Calculated properties

| Crystal | Symmetry | System | Theory | Remark | Result |
|---|---|---|---|---|---|
| gas-phase reaction MoO2(NMe2)2 → MoO2H(NMe2) + MeN=CH2 | - | - | CCSD(T)//PBE0-D3(BJ) | not checked against measurements | enthalpy of activation, ΔH‡, at T = 298 K for one step 192.5 kJ mol⁻¹ |
| Hf(CH3O)(MeCp)2(CH2) adsorbed on Si-terminated HfSi(210) (axes b < c < a) | - | - | rev-vdW-DF2 | - | Bader charge on the adsorbate (net) -0.93 e; adsorption-induced work function shift Δφ for a surface area of 2.14 nm² per adsorbate -0.94 eV; upper end of the adsorbate's harmonic vibrational spectrum 3151 cm⁻¹ |
| gaseous NFBr⁻ | - | in loosely held pieces, anion of: bromofluoronitrogen | ωB97M-V//ωB97X-D3(BJ) | - | spin degeneracy of the electronic ground state 3 |
| clean In$_{2}$O$_{3}$(111) surface of the bixbyite phase | - | ligand transfer O* + TiF4 → O-TiF3* + F*, which hands F to a top In atom (originally bonded to 5 O), surface unit cell of 1.78 nm² | r2SCAN+rVV10 | - | TS Bader partial charge on the reacting In atom 1.93 e; TS Bader partial charge on the reacting O atom -1.21 e; TS Bader partial charge on the reacting Ti atom 2.38 e; TS Bader partial charge on the reacting F atom -0.80 e |
| gas-phase reaction GaH3(thf) → GaH3 + THF | - | thf: tetrahydrofuran | a collision-limit estimate on PBE0-D3(BJ) | not checked against measurements | log10 of the upper-bound first-order rate constant (s⁻¹) in the high-pressure limit at 200 °C 9.4; log10 of the upper-bound first-order rate constant (s⁻¹) in the high-pressure limit at 300 °C 10.7; log10 of the upper-bound first-order rate constant (s⁻¹) in the high-pressure limit at 400 °C 11.5 |
| gaseous Te2 | - | name: ditellurium | ωB97X-D3(BJ) | - | R_Te–Te 2.499 Å |
| isolated Li⁰–Hf⁰ atom pair | - | lowest-energy state found, μ > 0 for Hf(δ+) polarity | scalar-relativistic r2SCAN | - | electric dipole moment at an internuclear distance of 0.4 Å 0.98 D; electric dipole moment at an internuclear distance of 0.45 Å 1.19 D; electric dipole moment at an internuclear distance of 0.5 Å 0.93 D; electric dipole moment at an internuclear distance of 0.6 Å 1.46 D; electric dipole moment at an internuclear distance of 0.7 Å 1.90 D; electric dipole moment at an internuclear distance of 0.8 Å 2.13 D |
| amorphous SiO2 with 1.4 free OH per nm² | - | etch step (*O)3Si(OH) + HF(g) → (*O)3SiF + H2O(g) (HF replacing OH), at the Si that starts bonded to O at 1.62, O at 1.64, O at 1.64 and O at 1.66 Å, whose 1.62 Å bond breaks, 1.45 nm² cell | HSE06-D3(BJ)//r2SCAN+rVV10 | not checked against measurements; one patch of a glass that a learned potential made; one site of one small amorphous model; other bonds change too; the surface is metastable, as it has a lower form | ΔE (separated reactants → separated products) -0.38 eV; relative energy of the adsorbed product state (separated reactants = 0) -0.68 eV; E$_{des}$ of the gaseous product 0.30 eV |
| the reaction Ru(acac)2(CO)2* → Ru(CH3C(O)CHC(CH2)O)(acac)(CO)2* + H* on Ru(10-15) | - | acac: acetylacetonate | harmonic transition-state theory on optB88-vdW//rev-vdW-DF2 | the same calculation in rev-vdW-DF2 missed its lab check on barriers | 200 °C forward rate constant, log10(k/s⁻¹) 9.5; 300 °C forward rate constant, log10(k/s⁻¹) 9.9; 400 °C forward rate constant, log10(k/s⁻¹) 10.3; log10 of the reverse rate constant in s⁻¹ at 300 °C, per site at unit coverages -8.1; log10 of the probability of reaction per surface impingement from the gas at 300 °C 0.0 |
| SrTiO$_{3}$ (perovskite, 4 f.u.) with 1 La-for-Sr and 1 Na-for-Sr substitutions | - | lowest arrangement found, stress-free, space group Amm2, pseudocubic axes a ≤ b ≤ c | LDA | not checked against measurements; functionals disagree on how polar it is; the soft mode is very sensitive to the pseudopotentials; the cell is polar, so this may be a frozen ferroelectric's response; omits the quantum motion that keeps real SrTiO3 non-polar; includes local shifts around the defects | ionic polarization calculated from formal charges 1.4 μC cm⁻² |
| single HCl molecule on freestanding graphene with a pore formed by removing one six-carbon ring and substituting N for the 6 edge atoms | - | bound by physisorption | r2SCAN+rVV10 | - | distance d$_{CM}$ along the surface normal from the sheet's mid-plane to the centre of mass 2.30 Å; in-plane radial distance r of the center of mass from the defect center 0.45 Å; angle between the line from the molecule's Cl to its H and the normal that points away from the sheet 164 degrees; sum of the net atomic Bader charges in the molecule -0.02 e; minimum H(molecule)–N(membrane) separation 2.31 Å; minimum Cl(molecule)–N(membrane) separation 3.34 Å |
| silicon | - | substitutional hydrogen impurity, net charge +1, off-centre H in the optimised geometry, akin to an interstitial with an adjacent vacancy | r2SCAN | rough, as an atom is too loosely held to be harmonic | H–Si stretching force constant for the nearest Si among the neighbors of H and of its initial site 16.5 eV/Å²; H–Si bond-stretching force constant (2nd to 4th closest Si atoms among the neighbours of H and of its original site) 0.2 eV/Å²; longitudinal spring constant between hydrogen and its 5th through 7th nearest silicon atoms among the neighbors of its relaxed and initial positions 0.5 eV/Å² |
| isolated He⁰–I⁰ atom pair | - | lowest electronic state found, relative to the separated-atom limit | scalar-relativistic ωB97M-V | not checked against measurements | interaction energy at a separation of 2.4 Å 0.217 eV; interaction energy at a separation of 2.6 Å 0.097 eV; interaction energy at a separation of 2.8 Å 0.039 eV; interaction energy at a separation of 3 Å 0.013 eV |
| [In(C$_{6}$H$_{8}$N$_{3}$O$_{2}$)(H$_{2}$O)$_{3}$]²⁺ in aqueous solution | - | octahedral, singlet, ligand bound by 1 amine N, 1 carboxyl O and 1 ring N, protonated at ring N; ligand, in any protonation state: L-histidinate | B3LYP-D4/C-PCM with no outer waters | - | indium–carboxyl oxygen bond length 2.186 Å; In–N(ring) distance 2.202 Å; indium–amine nitrogen bond length 2.241 Å; shortest In–O$_{w}$ bond distance 2.217 Å; longest In–O(aqua) distance 2.237 Å |
| the gas-phase reaction Sn(OEt)4 → Sn(OEt)3 + OEt | - | - | a collision-limit estimate on CCSD(T)//PBE0-D3(BJ) | not checked against measurements | log10 of the upper-bound first-order rate constant (s⁻¹) in the high-pressure limit at 200 °C -14.9; log10 of the upper-bound first-order rate constant (s⁻¹) in the high-pressure limit at 300 °C -8.5; log10 of the upper-bound first-order rate constant (s⁻¹) in the high-pressure limit at 400 °C -4.1 |
| isolated Sr⁰–Tc⁰ atom pair | - | lowest electronic state found, head-on collision, vs. center-of-mass energy | scalar-relativistic r2SCAN | not checked against measurements | minimum approach distance at an energy of 1000 eV 0.656 Å; minimum approach distance at an energy of 3000 eV 0.4675 Å |
| H at the Cu(111)/Ti(0001) coincidence interface | - | area per solute 0.66 nm², surface cell ratio 4:3, relative rotation 30°, residual Ti strain -0.6% / -0.6% | r2SCAN | this method missed its lab check; an idealized interface, with no sites tried inside the Ti; the conductor would break within itself first | effect of solute on work of separation, per solute atom, Rice-Wang (positive = cohesion-enhancing, negative = embrittling), Ti-side fracture surface carrying the solute -0.71 eV; ΔW$_{sep}$ (solute on the Ti fracture surface) -0.17 J m-2 |
| B at the Σ3 (111)[1-10] symmetric tilt grain boundary in fcc Cu | - | one solute atom per 0.66 nm² | PBEsol | only its sign in r2SCAN was checked against measurements | Rice-Wang change in work of separation per solute atom, solute at its most stable site on either fracture surface (negative if embrittling) -0.36 eV |
| gas-phase dissociation InMe2Cl⁺ → InMe2⁺ + Cl | - | - | ωB97M-V//ωB97X-D3(BJ) | not checked against measurements | D(0 K) 1.22 eV |
| MoSi2 | I4/mmm | C11b structure, in compression along [001], other stresses relaxed | r2SCAN | past the first instability in r2SCAN | σ$_{true}$ (compression positive) at compressive strain ε = 18% 152.0 GPa; σ$_{true}$ (compression positive) at compressive strain ε = 20% 181.5 GPa; σ$_{true}$ (compression positive) at compressive strain ε = 22% 218.2 GPa; σ$_{true}$ (compression positive) at compressive strain ε = 24% 259.9 GPa; σ$_{true}$ (compression positive) at compressive strain ε = 26% 307.3 GPa; σ$_{true}$ (compression positive) at compressive strain ε = 28% 360.3 GPa |
| aqueous [WO3(C6H4O2)(H2O)]²⁻ | - | octahedral, singlet, ligand bound by 2 phenolic O; ligand, in any protonation state: catecholate | ωB97M-V/SMD//B3LYP-D4 with 12 explicit outer waters | - | net intrinsic atomic orbital charge of the outer-sphere water molecules -0.46 e |
| bare TiSi$_{2}$(001) in the C54 phase | - | inhibitor layer of butylphosphonic acid (bound by BuPO3H2 → PC4H10O3* + H*), 1.57 nm² surface unit cell | optB88-vdW//r2SCAN+rVV10 | r2SCAN+rVV10 missed its lab check on layers' densities and losses; sensitive to the site; the slab has a lower form | reaction energy per added molecule from 0 to 0.6 per nm² -3.50 eV; reaction energy per added molecule from 0.6 to 1.3 per nm² -3.64 eV; reaction energy per added molecule from 1.3 to 1.9 per nm² -3.16 eV; reaction energy per added molecule from 1.9 to 2.6 per nm² -3.18 eV; reaction energy per added molecule from 2.6 to 3.2 per nm² -2.98 eV; reaction energy per added molecule from 3.2 to 3.8 per nm² -2.54 eV |
| F atom loss from gaseous InF(OH)$_{2}$ to form In(OH)$_{2}$ | - | - | CCSD(T)//ωB97X-D3(BJ) | not checked against measurements | 0 K bond dissociation energy 4.66 eV |
| O vacancy with extra NH, near the a-HfO$_{2}$/a-In$_{2}$O$_{3}$ interface | - | z = 1.3 Å into amorphous In$_{2}$O$_{3}$, with z = 0 at interface 1 | HISS | one site in one model; a nearby site is lower; a lower state of another sort isn't counted; a lower structure may be missing; the passivant doesn't stay bonded at the defect; includes a wider rearrangement of the stack; not checked against measurements | NH binding energy referenced to the free radical (E$_{F}$ at the valence band edge E$_{V}$ of amorphous In$_{2}$O$_{3}$, positive if favorable) 6.36 eV; E$_{b}$(NH) (free-radical reference, E$_{F}$ at mid-gap of a-In$_{2}$O$_{3}$, positive if bound) 3.40 eV |